DFT results

A neutral Te antisite on the Mo site (Te_Mo) (site 1 of 2) in WMo2VTe8 (space group No. 1) (relative to the pure elements, supercell of 24 atoms) was studied in rVV10 (remark: doubtful: it relaxed to a cell whose proportions differ from the given one's by over 8%), where its defect formation enthalpy ΔHf equals 2.91 eV.
A neutral P vacancy (V_P) (site 2 of 3) in In6NP3As2 (space group No. 8) (relative to the pure elements, supercell of 36 atoms) was studied in DFT-PBEsol (remark: doubtful), where its defect formation enthalpy ΔHf equals 1.70 eV.